Relaxed structures from a DFT study of the ligand transfer F* + BCl3 → Cl* + BFCl2, which hands Cl to the added Al atom (originally bonded to 5 F) on α-AlF3(01-12) with one added AlF3 unit

They can include metastable forms and reference structures, such as a clean host or a free molecule. Learned potentials proposed many of the starting structures, and made any amorphous part.

A slab (Al49BCl3F147), relaxed in r2SCAN+rVV10 with the first 56 atoms held:
200
Lattice="13.872 0 0 0.5614 13.8607 0 0 0 27.5" pbc="T T F"
F 6.68 0.451 6
F 13.616 0.451 6.001
F 3.353 3.916 6
F 10.285 3.914 6.001
F 6.958 7.379 6.001
F 13.898 7.383 6
F 3.633 10.847 6
F 10.57 10.849 6
F 1.965 0.369 7.363
F 8.901 0.369 7.363
F 3.991 1.794 7.396
F 10.927 1.794 7.397
F 5.574 3.834 7.363
F 12.509 3.834 7.362
F 0.663 5.26 7.395
F 7.6 5.259 7.396
F 2.246 7.3 7.363
F 9.181 7.299 7.362
F 4.272 8.725 7.396
F 11.207 8.725 7.395
F 5.854 10.765 7.363
F 12.791 10.765 7.363
F 0.944 12.19 7.396
F 7.88 12.19 7.396
Al 0.153 0.141 7.579
Al 7.089 0.141 7.579
Al 3.762 3.606 7.579
Al 10.697 3.606 7.58
Al 0.434 7.072 7.579
Al 7.37 7.071 7.579
Al 4.042 10.536 7.579
Al 10.978 10.537 7.579
Al 3.605 0.18 7.966
Al 10.541 0.18 7.967
Al 0.277 3.646 7.966
Al 7.214 3.645 7.967
Al 3.886 7.111 7.966
Al 10.822 7.111 7.965
Al 0.559 10.576 7.966
Al 7.494 10.576 7.966
F 6.93 1.913 8.076
F 13.866 1.913 8.076
F 2.002 3.298 8.083
F 8.938 3.297 8.086
F 3.603 5.378 8.076
F 10.539 5.378 8.075
F 5.611 6.763 8.085
F 12.546 6.763 8.082
F 7.211 8.843 8.075
F 14.147 8.843 8.077
F 2.283 10.227 8.084
F 9.219 10.228 8.083
F 3.883 12.308 8.076
F 10.819 12.308 8.077
F 5.891 13.693 8.084
F 12.827 13.693 8.084
F 4.1 3.344 9.443
F 0.809 6.845 9.409
F 7.742 6.811 9.428
F 4.418 10.253 9.419
F 11.347 10.27 9.432
F 8.043 13.732 9.423
F 11.021 3.368 9.465
F 1.083 13.771 9.454
F 3.295 0.618 9.604
F 10.241 0.613 9.616
F 13.861 4.027 9.601
F 6.97 4.074 9.622
F 3.562 7.532 9.612
F 10.507 7.522 9.621
F 7.183 10.998 9.618
F 14.116 10.952 9.625
F 4.565 12.387 10.832
F 5.48 0.593 10.858
F 12.408 0.604 10.931
F 7.651 2.008 10.897
F 4.267 5.469 10.877
F 11.199 5.487 10.949
F 5.721 7.527 10.869
F 12.65 7.584 10.901
F 7.869 8.949 10.897
F 2.403 10.969 10.889
F 9.34 11.002 10.9
F 11.498 12.409 10.873
F 0.695 2.01 11.048
F 2.132 4.055 11.003
F 0.944 8.935 10.967
Al 7.227 0.277 11.141
F 9.079 4.083 11.05
Al 0.529 7.209 11.134
Al 7.466 7.204 11.147
Al 4.155 10.656 11.134
Al 0.289 0.252 11.213
Al 3.899 3.724 11.196
Al 10.824 3.741 11.236
Al 11.092 10.675 11.151
Al 3.761 0.257 11.304
Al 10.689 0.28 11.335
Al 0.385 3.768 11.319
Al 4.007 7.19 11.343
Al 7.349 3.739 11.375
F 13.948 5.535 11.443
Al 10.939 7.221 11.368
Al 0.689 10.663 11.378
Al 7.624 10.676 11.358
F 5.622 3.351 11.523
F 12.532 3.358 11.531
F 3.505 2.004 11.636
F 7.071 5.508 11.619
F 2.249 6.861 11.595
F 9.181 6.898 11.62
F 3.766 8.961 11.614
F 10.676 8.988 11.625
F 12.801 10.342 11.636
F 5.871 10.352 11.621
F 7.382 12.442 11.621
F 14.304 12.401 11.581
F 2.587 13.761 11.588
F 9.501 13.797 11.618
F 10.415 2.023 11.655
F 6.934 0.736 12.898
F 3.823 4.178 12.931
F 14.095 7.499 12.924
F 7.141 7.673 12.886
F 3.843 11.132 12.877
F 10.795 11.167 12.902
F 13.882 0.499 12.969
F 10.745 4.157 13.027
F 4.8 13.746 12.989
F 7.599 3.464 13.108
F 0.523 3.869 13.053
F 4.401 6.93 13.057
F 11.305 6.97 13.092
F 1.067 10.431 13.117
F 8.006 10.406 13.087
F 11.625 13.805 13.06
F 2.206 0.635 14.216
F 4.354 2.038 14.299
F 2.343 7.523 14.335
F 11.234 2.092 14.352
F 7.818 5.611 14.434
F 9.274 7.59 14.426
F 4.511 9.049 14.4
F 11.451 9.095 14.421
F 5.981 11.02 14.438
F 8.149 12.541 14.413
F 9.085 0.615 14.543
F 2.249 3.357 14.499
Al 7.533 7.341 14.538
Al 4.241 10.781 14.523
F 12.933 11.053 14.479
Al 7.312 0.41 14.551
Al 0.619 7.319 14.598
Al 11.193 10.828 14.552
F 1.272 12.517 14.594
Al 3.918 0.344 14.721
Al 0.462 0.409 14.723
F 13.91 2.132 14.675
Al 3.977 3.781 14.698
F 5.711 4.074 14.659
Al 10.887 0.389 14.81
Al 10.935 3.835 14.794
F 9.22 3.479 14.947
Al 0.561 3.806 14.852
F 12.699 4.21 14.908
Al 4.098 7.279 14.88
Al 11.029 7.336 14.921
Al 7.752 10.786 14.921
Al 7.47 3.858 14.969
F 0.929 5.59 14.966
Al 0.83 10.785 14.981
F 5.667 0.052 15.126
F 3.728 5.505 15.078
F 5.902 7.017 15.115
F 12.835 7.032 15.111
F 0.517 8.972 15.143
F 7.422 8.996 15.15
F 2.638 10.466 15.149
F 9.561 10.524 15.122
F 4.123 12.464 15.114
F 12.61 0.077 15.166
F 7.166 2.021 15.199
F 10.679 5.56 15.158
F 11.079 12.5 15.197
F 1.09 0.83 16.385
F 3.501 0.858 16.37
F 3.608 3.274 16.419
F 3.748 7.719 16.447
F 10.608 0.954 16.508
F 1.047 3.395 16.548
F 10.766 7.798 16.498
F 7.465 11.241 16.495
F 11.093 3.266 16.567
F 7.372 4.276 16.574
F 0.508 11.095 16.581
Al 2.298 2.101 17
B 10.878 2.114 17.482
Cl 12.413 1.771 18.315
Cl 9.395 2.35 18.416
Cl 2.338 2.024 19.063

A slab (Al49BCl3F147), relaxed in r2SCAN+rVV10 with the first 56 atoms held:
200
Lattice="13.872 0 0 0.5614 13.8607 0 0 0 27.5" pbc="T T F"
F 6.68 0.451 6
F 13.616 0.451 6.001
F 3.353 3.916 6
F 10.285 3.914 6.001
F 6.958 7.379 6.001
F 13.898 7.383 6
F 3.633 10.847 6
F 10.57 10.849 6
F 1.965 0.369 7.363
F 8.901 0.369 7.363
F 3.991 1.794 7.396
F 10.927 1.794 7.397
F 5.574 3.834 7.363
F 12.509 3.834 7.362
F 0.663 5.26 7.395
F 7.6 5.259 7.396
F 2.246 7.3 7.363
F 9.181 7.299 7.362
F 4.272 8.725 7.396
F 11.207 8.725 7.395
F 5.854 10.765 7.363
F 12.791 10.765 7.363
F 0.944 12.19 7.396
F 7.88 12.19 7.396
Al 0.153 0.141 7.579
Al 7.089 0.141 7.579
Al 3.762 3.606 7.579
Al 10.697 3.606 7.58
Al 0.434 7.072 7.579
Al 7.37 7.071 7.579
Al 4.042 10.536 7.579
Al 10.978 10.537 7.579
Al 3.605 0.18 7.966
Al 10.541 0.18 7.967
Al 0.277 3.646 7.966
Al 7.214 3.645 7.967
Al 3.886 7.111 7.966
Al 10.822 7.111 7.965
Al 0.559 10.576 7.966
Al 7.494 10.576 7.966
F 6.93 1.913 8.076
F 13.866 1.913 8.076
F 2.002 3.298 8.083
F 8.938 3.297 8.086
F 3.603 5.378 8.076
F 10.539 5.378 8.075
F 5.611 6.763 8.085
F 12.546 6.763 8.082
F 7.211 8.843 8.075
F 14.147 8.843 8.077
F 2.283 10.227 8.084
F 9.219 10.228 8.083
F 3.883 12.308 8.076
F 10.819 12.308 8.077
F 5.891 13.693 8.084
F 12.827 13.693 8.084
F 11.04 3.349 9.424
F 0.812 6.846 9.402
F 4.415 10.255 9.418
F 11.35 10.276 9.43
F 8.043 13.727 9.418
F 4.085 3.346 9.459
F 7.721 6.819 9.465
F 1.083 13.787 9.462
F 3.292 0.623 9.603
F 10.25 0.606 9.624
F 13.895 4.011 9.614
F 6.943 4.076 9.613
F 3.581 7.53 9.614
F 10.501 7.536 9.611
F 7.182 10.98 9.622
F 14.115 10.955 9.623
F 5.477 0.592 10.845
F 4.561 12.389 10.83
F 12.408 0.619 10.939
F 7.657 2 10.874
F 4.264 5.459 10.881
F 11.209 5.486 10.889
F 5.729 7.513 10.939
F 12.653 7.592 10.88
F 2.399 10.974 10.886
F 9.336 10.999 10.887
F 11.5 12.417 10.892
F 9.076 4.081 10.975
F 0.944 8.939 10.963
F 7.864 8.933 10.955
Al 7.224 0.268 11.135
F 0.689 2.025 11.101
F 2.129 4.055 11.113
Al 0.528 7.217 11.125
Al 4.151 10.656 11.134
Al 11.088 10.679 11.149
Al 0.284 0.256 11.223
Al 3.912 3.721 11.216
Al 10.817 3.744 11.152
Al 7.474 7.189 11.227
Al 3.76 0.256 11.303
Al 7.357 3.723 11.339
Al 4.003 7.19 11.347
Al 10.943 7.224 11.346
Al 10.691 0.286 11.366
Al 0.372 3.779 11.354
F 13.938 5.543 11.427
Al 0.685 10.667 11.379
Al 7.623 10.668 11.364
F 5.643 3.327 11.534
F 12.509 3.368 11.513
F 3.515 2.003 11.646
F 10.403 2.049 11.634
F 7.083 5.465 11.644
F 2.241 6.859 11.576
F 9.205 6.862 11.612
F 3.757 8.962 11.608
F 10.676 8.985 11.617
F 12.8 10.341 11.632
F 5.864 10.356 11.622
F 7.377 12.441 11.614
F 14.301 12.404 11.579
F 2.586 13.769 11.591
F 9.495 13.804 11.622
F 6.896 0.748 12.886
F 10.683 4.21 12.942
F 14.094 7.493 12.919
F 3.832 11.141 12.873
F 10.789 11.165 12.888
F 13.885 0.493 12.977
F 3.906 4.173 12.957
F 7.215 7.569 12.987
F 4.796 13.752 12.992
F 11.075 0.016 13.089
F 7.684 3.398 13.089
F 0.366 3.939 13.115
F 4.346 6.913 13.052
F 11.333 6.951 13.06
F 1.059 10.427 13.117
F 8.013 10.43 13.082
F 2.2 0.64 14.24
F 4.335 2.042 14.314
F 2.323 7.494 14.335
F 9.06 0.647 14.396
F 11.241 2.177 14.394
F 7.814 5.504 14.425
F 9.303 7.571 14.389
F 4.495 9.048 14.377
F 11.457 9.101 14.37
F 5.973 11.035 14.422
F 8.149 12.538 14.413
Al 7.328 0.398 14.525
F 2.225 3.423 14.46
Al 4.24 10.776 14.514
Al 11.183 10.835 14.541
F 12.932 11.043 14.501
Al 10.94 3.893 14.627
Al 0.607 7.32 14.599
F 1.274 12.511 14.592
Al 3.916 0.336 14.724
Al 0.443 0.397 14.73
F 13.931 2.133 14.673
Al 3.968 3.783 14.716
Al 7.569 7.289 14.743
F 5.747 4.025 14.761
Al 10.848 0.415 14.912
Al 0.542 3.806 14.9
Al 7.514 3.799 14.865
Al 4.085 7.279 14.872
Al 11.03 7.374 14.882
Al 7.748 10.779 14.914
F 0.878 5.587 15.024
F 5.847 6.977 15.027
Al 0.828 10.784 14.987
F 5.68 0.086 15.123
F 9.291 3.517 15.106
F 12.633 4.129 15.147
F 3.723 5.493 15.091
F 10.696 5.564 15.114
F 12.821 7.029 15.082
F 7.395 9.024 15.102
F 2.638 10.464 15.142
F 9.558 10.497 15.116
F 4.126 12.463 15.114
F 12.61 0.09 15.167
F 7.217 2.033 15.214
F 0.512 8.967 15.152
F 11.049 12.484 15.151
F 1.072 0.819 16.406
F 3.503 0.832 16.386
F 3.58 3.247 16.416
F 3.728 7.739 16.432
F 10.49 0.908 16.465
F 10.816 7.816 16.472
F 7.456 11.246 16.486
F 1.052 3.365 16.571
F 7.46 4.176 16.634
F 0.539 11.094 16.592
Al 2.296 2.058 17.019
Cl 7.985 6.837 17.019
F 5.657 5.432 17.282
B 6.946 5.267 17.572
Cl 2.351 2.001 19.081
Cl 7.409 4.838 19.226
